Task: estimate the r2SCAN shifted to the HSE06 gap result for tetragonal Y2Ge2O7.
Answer: direct absorption onset at α = 1 μm⁻¹ 5.87 eV, theoretical E_onset − Eg 0.04 eV, direct absorption onset at α = 10 μm⁻¹ 6.72 eV, direct absorption coefficient at 589 nm 0.00 per μm and ideal solar cell efficiency for a 0.5 μm thick absorber with direct absorption only 0.0 %

Task: estimate the r2SCAN shifted to the HSE06 gap result for SrTiO3 in P21/m.
Answer: direct absorption onset at α = 1 μm⁻¹ 5.94 eV, theoretical E_onset − Eg 0.15 eV, direct absorption onset at α = 10 μm⁻¹ 5.99 eV, direct absorption coefficient at 589 nm 0.00 per μm and ideal solar cell efficiency for a 0.5 μm thick absorber with direct absorption only 0.0 %

Task: estimate the r2SCAN shifted to the HSE06 gap result for beta-MoMgO4.
Answer: direct absorption onset at α = 1 μm⁻¹ 5.36 eV, theoretical E_onset − Eg 0.16 eV, direct absorption onset at α = 10 μm⁻¹ 5.50 eV, direct absorption coefficient at 589 nm 0.00 per μm and ideal solar cell efficiency for a 0.5 μm thick absorber with direct absorption only 0.0 %

Q: What does r2SCAN+rVV10 shifted to the HSE06 gap give for MgNaRb2Cl5 in No. 36?
A: The direct absorption onset at α = 1 μm⁻¹ is 6.15 eV, the theoretical E_onset − Eg is 0.27 eV, the direct absorption onset at α = 10 μm⁻¹ is 7.25 eV, the direct absorption coefficient at 589 nm is 0.00 per μm and the ideal solar cell efficiency for a 0.5 μm thick absorber with direct absorption only is 0.0 %.

Task: estimate the r2SCAN shifted to the HSE06 gap result for BaHgSe2O8 in No. 148.
Answer: direct absorption onset at α = 1 μm⁻¹ 4.94 eV, theoretical E_onset − Eg 0.97 eV, direct absorption onset at α = 10 μm⁻¹ 5.37 eV, direct absorption coefficient at 589 nm 0.00 per μm and ideal solar cell efficiency for a 0.5 μm thick absorber with direct absorption only 0.0 %

Task: estimate the r2SCAN+rVV10 shifted to the HSE06 gap result for C10H9BrO5 in No. 2.
Answer: direct absorption onset at α = 1 μm⁻¹ 3.78 eV, theoretical E_onset − Eg 0.11 eV, direct absorption onset at α = 10 μm⁻¹ 3.88 eV, direct absorption coefficient at 589 nm 0.00 per μm and ideal solar cell efficiency for a 0.5 μm thick absorber with direct absorption only 0.3 %

Q: What does r2SCAN+U+rVV10 shifted to the HSE06 gap give for CrTmCl6 in No. 5 (remark: 4f levels left out)?
A: The direct absorption onset at α = 1 μm⁻¹ is 4.24 eV, the theoretical E_onset − Eg is 0.21 eV, the direct absorption onset at α = 10 μm⁻¹ is 4.41 eV, the direct absorption coefficient at 589 nm is 0.00 per μm and the ideal solar cell efficiency for a 0.5 μm thick absorber with direct absorption only is 0.0 %.

Task: estimate the r2SCAN shifted to the HSE06 gap result for α-LiSiON.
Answer: direct absorption onset at α = 1 μm⁻¹ 7.72 eV, theoretical E_onset − Eg 0.58 eV, direct absorption onset at α = 10 μm⁻¹ 8.14 eV, direct absorption coefficient at 589 nm 0.00 per μm and ideal solar cell efficiency for a 0.5 μm thick absorber with direct absorption only 0.0 %